Q: What does HSE06 on r²SCAN geometries give for an O atom (bonded to 1 Ga and 2 Zn at 1.81 to 1.98 Å) in amorphous In-Ga-Zn oxide (In:Ga:Zn = 2:1:3) (defect-free, quenched sample 7) (remark: such values missed their lab check; a learned potential made the glass)?
A: The ¹⁷O quadrupole coupling constant (C_Q) is 3.38 MHz.